## CaCN2 (calcium cyanamide) (R-3m, no. 166), phosphorus incorporated on the nitrogen sublattice (P_N), growth conditions giving the lowest defect formation energy
r²SCAN with HSE06 band edges results
remark: further charges may be stable
formation energy for EF in the middle of the band gap: 2.52 eV

## YCl3 (P-31c)
HSE06 results
calculated monolayer band gap: 6.46 eV

## BaZnAsF (P4/nmm, no. 129), (102) surface, outermost layer ZnF, subsurface BaAs, from the bulk band edges
r²SCAN results
valence band maximum below the vacuum level: 3.53 eV

## Sr2MgBiSb (Cmc21, no. 36), iron incorporated on the magnesium sublattice (Fe_Mg), growth conditions giving the lowest defect formation energy
r²SCAN+rVV10 with HSE06 band edges results
formation energy in the +2 charge state with the Fermi level at the valence band maximum: 1.36 eV
formation energy in the +1 charge state with the Fermi level at the valence band maximum: 1.04 eV
formation energy in the 0 charge state with the Fermi level at the valence band maximum: 1.28 eV
formation energy in the -1 charge state with the Fermi level at the valence band maximum: 2.21 eV

## KSrPO4 (Pnma), (210) surface, ending in O over O, from the bulk band edges
r²SCAN results
electron affinity: 0.29 eV

## double perovskite tricalcium tungstate, (10-1) surface, outermost layer O, subsurface O, O and Ca, from the bulk band edges
r²SCAN results
electron affinity: 2.88 eV

## RhSbSe (P213, no. 198), bromine incorporated on the selenium sublattice (Br_Se)
DD-RSH-CAM results
remark: further charges may be stable
ε(0/+) − Ev: 0.96 eV
Ec − ε(0/+): 0.05 eV

## foordite (tin niobate), chlorine incorporated on the oxygen sublattice (Cl_O), frac. coords [0.07, 0.08, 0.59], Wyckoff symbol 8f
r²SCAN with HSE06 band edges results
remark: further charges may be stable
unpaired-spin count for q = +1: 0.00
unpaired-spin count for q = 0: 1

## tetradymite-type Bi2Te2Se (R-3m, no. 166), Bi/Te site exchange, charge: 0
r²SCAN+rVV10 results
formation energy of a pair of neighbouring anti-site defects: 1.46 eV

## anatase (titanium dioxide), fluorine–magnesium complex (F_O–Mg_Ti)
HSE06 results
remark: the host may rearrange around F_O–Mg_Ti(+1)
metastable ε(0/+) − Ev: 1.24 eV
metastable Ec − ε(0/+): 2.41 eV

## Ag2CdO4 (I41/a, no. 88), silver vacancy (V_Ag), Δμ from equilibrium with the host's decomposition products
r²SCAN with HSE06 band edges results
formation energy in the -3 charge state with the Fermi level at the valence band maximum: 9.75 eV

## rutile GeO2 (P42/mnm), Ga on Ge's site next to N on O's site
r²SCAN results
remark: Ga_Ge–N_O(+3) has rearranged away from the named sites
ε(-/3+) − Ev: 0.13 eV

## CaRh2B2 (Fddd, no. 70), (111) surface, outermost layer Ca, subsurface B
r²SCAN results
surface energy γ: 1.45 J/m²

## ordered Sn0.5Ge0.5Se (Pmc21, no. 26), (012) surface, outermost layer Se, subsurface Se and SnGe and, on the other side, outermost layer Se, subsurface Se and Sn
r²SCAN+rVV10 results
avg. surface energy γs: 0.38 J/m²
mean tensile surface stress τ (in-plane average): 0.1 N/m

## Te2Se (Pnnm, no. 58)
r²SCAN+rVV10 results
exfoliation energy normalised by in-plane area: 20.7 meV/Å^2
exfoliation energy: 138 meV atom⁻¹
E_exf (lower-energy stacking): 25.6 meV/Å^2

## Ti0.625V0.375O2 (Pbca), random alloy
r²SCAN results
average magnitude of the local V spin moment (atomic spheres): 0.75 Bohr magnetons